Simulation summary

At the DD-r²SCAN level, a barium-on-zirconium substitution in monoclinic ZrO2 (spin state with total moment 1 μB for defect charge +1 and 0 μB for defect charge 0) (remark: the same atoms are lower as another defect) shows a transition level above valence band (+1/0) of 1.14 eV and a transition level below conduction band (+1/0) of 4.87 eV.

According to RPBE on r²SCAN geometries, sodium diffusion by exchange with a vacancy in NiSi2 (nickel silicide) (Fm-3m, cubic) (substitutional on the Si site, paired with V_Si) (remark: not checked against measurements) has a solute-vacancy binding energy (positive if they attract) of 0.19 eV.

According to DFT-r2SCAN, a pair made of a boron-on-gallium substitution and an arsenic-on-gallium antisite defect in GaAs (gallium arsenide) (charge 0, Cs symmetry, local vibrational mode: the highest of 3) has a share of the mode's kinetic energy (on the defect's B) of 0.93, a share of the mode's kinetic energy (on an As 2.12 Å from the defect's B) of 0.04 and an angle of the motion from a ⟨110⟩ direction (for the defect's B) of 13 degrees.

At the DFT-PBEsol level, atomic Br_ads on the (0001) face of Ru (P6_3/mmc, hexagonal) (stepped (01-19), unreconstructed, step type: A (close-packed, square microfacet), step sequence: alternating A/B, avg. terrace width: 10.5 Å, Br line density: 1 per 8.1 Å of step, Br site: step, bonded neighbors: 2 Ru (step edge)) shows a height above the unrelaxed step edge of 1.72 Å, an offset from the unrelaxed step edge towards the lower terrace of 0.96 Å and a shortest Br-Ru distance of 2.48 Å.

According to DFT-r2SCAN, an O atom (bonded to 1 In, 1 Ga and 1 Zn at 1.80 to 2.14 Å) in amorphous In-Ga-Zn oxide (In:Ga:Zn = 1:2:1) (defect-free, quenched sample 8) (remark: such values missed their lab check; a learned potential made the glass) has a quadrupole coupling C_Q of ¹⁷O of 5.35 MHz and a field-gradient asymmetry η of 0.52.

At the rev-vdW-DF2 level, the band of the Hf-O stretch of O bonded to Hf and two Zn (mixed with the Zn-O stretch of O bonded to Hf and two Zn; skeletal bend at Zn bonded to four O; one mode per cell) at the reacting site after the step O-HfCl3* + H2O → O-HfCl2(OH)* + HCl (earlier: HfCl4 binds at O-H and loses Cl as HCl) on InGaZnO4 (amorphous, surface OH: 6.9 nm⁻²) (1.2 nm² supercell) (remark: such values missed their lab check in r2SCAN+rVV10; one small patch, and a learned potential made the glass; other bonds also changed, which the equation doesn't show; the product may have lower forms) shows a harmonic wavenumber of 735 cm-1.

At the DFT-HSE06 level, a pair made of a tantalum-on-tin substitution and an aluminum-on-tin substitution in rutile SnO2 (P4_2/mnm, tetragonal) (charge +1, spin 1/2, about Cs symmetry, nucleus: Sn with 6 O at 2.05 to 2.10 Å, 4.64 Å from the atom with the most spin, mean of 2 alike) (remark: the isotropic part lacks core polarization) shows an isotropic ¹¹⁹Sn hyperfine coupling a of 28.9 MHz and an axial ¹¹⁹Sn hyperfine coupling b (A∥ = a + 2b) of -1.55 MHz.

At the r²SCAN+rVV10 level, the reaction Mg-O-H* + InMe3 → Mg-O-InMe2* + CH4 (next cycle's ligand exchange; following O-H* + MgCp2 → O-Mg(C5H5)* + CpH and then O-Mg(C5H5)* + H2O → O-Mg(OH)* + CpH; the grafted Mg is bonded to two O and one OH of the surface) on SiO2(101) (α-cristobalite, 4.9 single silanols/nm²) (1.63 nm² surface cell) (remark: the reference surface relaxed to a lower form; the starting fragment isn't quite the equation's) shows a highest occupied level of the slab (after the step, with any gaseous product gone, relative to vacuum) of -6.36 eV, a lowest unoccupied level of the slab (after the step, with any gaseous product gone, relative to vacuum) of -1.39 eV and a change in the cell's outward dipole (after the step, with any gaseous product gone, from the surface before the step) of -0.10 e Å.

At the HISS level, substitutional C on an O site near the amorphous SiO2/amorphous InGaZnO4 interface (at a depth of 1.2 Å in amorphous SiO2 from interface 1) (remark: one site in one model; one charge is only metastable; a nearby site is lower; a lower state of another sort isn't counted; includes a wider rearrangement of the stack; an unsure charge correction; the same calculation in HSE06 missed its lab check) shows a transition level above valence band of amorphous InGaZnO4 (+4/+3) of 4.74 eV.

According to r²SCAN+rVV10, an MFM capacitor at V = 0 (film: Pca21 HfO2 (111), both electrodes: Ru (0001)) (6 cation planes thick, hcp Ru strained to fit the film, abrupt single-domain model, polarization counted from cubic fluorite, with 1/2 O removed and 1/2 F added for each outermost cation at its top interface, polarized toward the top interface) (remark: not checked against measurements) has an out-of-plane polarization in the film's middle as a share of the bulk's of 105 %.

According to LAK on r²SCAN geometries, an O atom (bonded to 4 In; 2.60 Å from the defect) at an O vacancy with one H 3.8 Å away (charge -1; as H on metal; the missing O was bonded to 3 In; the metals nearest to the vacant site are In at 1.8 Å, In at 1.9 Å, In at 2.2 Å, In at 3.5 Å and In at 3.5 Å) in amorphous In2O3 (remark: such values missed their lab check; a learned potential made the glass; it may ionize in a larger cell; metals trap two of the electrons, and in HSE06 such forms are almost never as stable as charge +1) has a quadrupole coupling C_Q of ¹⁷O of -3.29 MHz.

At the rev-vdW-DF2 level, a MoSSe/MoSSe bilayer whose lower layer has its S side up and upper layer its S side down (Se-Mo-S then S-Mo-Se from the bottom), stacked midway between AbA BcB and AbA CaC (-4% in-plane biaxial strain, sites labeled bottom to top, uppercase for anions and lowercase for cations) (remark: not checked against measurements; sensitive to the choice of valence shells) shows an energy relative to AbA BcB stacking of 15.15 meV per unit cell and an interlayer spacing between the facing atomic planes of 3.154 Å.

At the HSE06 ΔSCF on r²SCAN+rVV10 geometries level, a C atom (bonded to 3 H and C; one of 2 alike) of intact adsorbed AlMe2(OiPr) on bare, unpassivated (100) MgO (coverage = 0.71/nm2) (remark: its lab check passed, but had no case like this) shows a core-level C 1s binding energy (from the vacuum level of the adsorbate-free surface, calibrated to one measured line) of 289.30 eV.

At the DFT-PBEsol level, a nitrogen-on-oxygen substitution in α-Ga2O3 (R-3c, rhombohedral) (q = +5, N displaced from the lattice site on relaxation, similar to a vacancy–interstitial complex) (remark: its small supercell probably lowers the symmetry) shows a distance from N to O (the 2 nearest O among the neighbors of N and of its starting site) of 1.28 Å, a stretching force constant between N and O (the 2 nearest O among the neighbors of N and of its starting site) of 35.1 eV/Å², a distance from N to Ga (the 2 nearest Ga among the neighbors of N and of its starting site) of 2.85 Å, a stretching force constant between N and Ga (the 2 nearest Ga among the neighbors of N and of its starting site) of 0.2 eV/Å², a distance from N to Ga (the 3rd to 4th nearest Ga among the neighbors of N and of its starting site) of 3.22 Å and a stretching force constant between N and Ga (the 3rd to 4th nearest Ga among the neighbors of N and of its starting site) of 0.5 eV/Å².

According to PBE0-D4//rev-vdW-DF2, solid La(hmds)(C5Me5)2 (molecular solid crystallizing in P-3, primitive cell containing 6 formula units) (remark: the same calculation in rev-vdW-DF2 missed its lab check on differences between like compounds) has a static sublimation energy (no vibrations) of 123.4 kJ/mol, a sublimation enthalpy at 298 K (estimated as the static energy minus 2RT) of 118.4 kJ/mol and a D4 dispersion part of the static sublimation energy of 150.8 kJ/mol.

At the transition-state theory with Eckart tunneling on r²SCAN-D4//ωB97X-D3(BJ) level, the gas-phase reaction of the precursor Rh(C2H4)2(acac) with the co-reactant CH3CH2I, giving Rh(C2H4)2(C2H5)(acac)I by oxidative addition (acac: acetylacetonate) (remark: the same calculation in ωB97M-V missed its lab check on rates; may be far slower at low pressure; backside and radical paths weren't searched) shows a log10 of the rate constant in cm³ molecule⁻¹ s⁻¹ (100 °C, high-pressure limit) of -31.5, a log10 of the rate constant in cm³ molecule⁻¹ s⁻¹ (200 °C, high-pressure limit) of -28.0, a log10 of the rate constant in cm³ molecule⁻¹ s⁻¹ (300 °C, high-pressure limit) of -25.8 and a log10 of the rate constant in cm³ molecule⁻¹ s⁻¹ (400 °C, high-pressure limit) of -24.1.

According to LC-ωPBE, a Si dangling bond (three O back bonds) near the SiO2/Si(001) interface (model 3) (3.6 Å into the amorphous SiO2 from interface 2, total charge 0, reaction: Si• + H2O → Si-OH + H) (remark: one path at one site in one model; the bonds that change differ from those named; not checked against measurements) has an energy of the transition state relative to the neutral dangling bond alone and H2O in the gas of 0.49 eV.

According to optB88-vdW on rev-vdW-DF2 geometries, an ordered monolayer of the sulfonic acid C10H5F17O3S (R-SO3H → RSO3* + H*, R = 1H,1H,2H,2H-perfluorodecyl, H* on a surface anion) on bare α-Al2O3(1-102) (3.08 molecules per nm², 3 per cell) (remark: not checked against measurements) has a reaction energy per molecule (from the uncoated surface and the gas, negative if favourable) of -4.53 eV.

According to ωB97M-V//ωB97X-D3(BJ), the gas-phase abstraction Ta((CH3)3CN)(N(CH3)2)3 + CH3 → Ta(CH3C(CH2)(CH3)N)(N(CH3)2)3 + CH4 (remark: this method missed its lab check on activation energies) has an activation enthalpy at 298 K (from separated reactants, doublet path) of 53.3 kJ/mol.

At the r²SCAN+rVV10 level, a free-standing (211) slab of antipolar orthorhombic (Pbca) HfO2 with 5 cation layers (orientation given for a 10.0 × 5.2 × 5.0 Å bulk cell, top and bottom each with 4 × (O exchanged for 2 F) per 89 Å²) (remark: not checked against measurements) shows a mean bond length in cation layer 1 (counted from the surface, mean of both faces) of 2.113 Å, a mean bond length in cation layer 2 (counted from the surface, mean of both faces) of 2.134 Å and a mean bond length in cation layer 3 (counted from the surface, mean of both faces) of 2.133 Å.

At the r²SCAN on r²SCAN+rVV10 geometries level, a Cl atom (bonded to Si of the surface; one of 2 alike) of reacted AlCl3 (split into AlCl (on N) and 2 × Cl (on Si)) on bare β-Si3N4(10-10) (coverage 0.76 per nm²) (remark: other products may be lower) shows a Bader charge of Cl (ground state) of -0.75 e, a Bader charge of Cl (with the core hole, counting its charge) of 0.03 e and an adsorbate's gain of Bader electrons with the core hole (which overstates the charge transfer) of 0.20.

At the ωB97M-V/SMD//B3LYP-D4 level, water attack on the Si-O bond of SiF2-O in the SiF2O(SiH2O) ring (cluster model for strained SiO2), aided by H3PO4, in aqueous solution (with 3 extra explicit water molecules and 1 M etchant, via an associative route) (remark: this method missed its lab check; rough, as its top isn't a saddle) shows a gas-phase electronic part of the Gibbs energy barrier at 25 °C of -73.9 kJ/mol, a continuum solvation part of the Gibbs energy barrier at 25 °C of 48.5 kJ/mol, a zero-point part of the Gibbs energy barrier at 25 °C of 4.8 kJ/mol, a thermal enthalpy part of the Gibbs energy barrier at 25 °C of 3.0 kJ/mol and an entropic (-TΔS) part of the Gibbs energy barrier at 25 °C of 47.4 kJ/mol.

At the RPBE level, Zn at the Al Σ11 (113) symmetric tilt GB with [1-10] tilt axis (fcc) (one segregated atom for every 0.93 nm² of boundary) (remark: only its sign in r2SCAN was checked against measurements) shows a Rice-Wang change in the work of separation per solute atom (negative if embrittling) (solute at its most stable site on either fracture surface) of -0.16 eV.

According to RPBE ΔSCF on r²SCAN+rVV10 geometries, a surface Ir atom (bonded to 9 Ir, and to N and Ti of the adsorbate; 0.2 Å above the adsorbate-free surface's top heavy atom; one of 2 alike) beside the adsorbed product of the step Ti(NMe2)4 → Ti(NMe2)3* + NMe2* on bare (111)-oriented iridium surface (coverage = 0.98/nm2) (remark: its lab check passed, but had no case like this; the product may have lower forms) has a core-level Ir 4f7/2 binding energy (from the Fermi level, calibrated to one measured line) of 60.71 eV and a core-level Ir 4f7/2 binding-energy shift (relative to the substrate's own line) of -0.10 eV.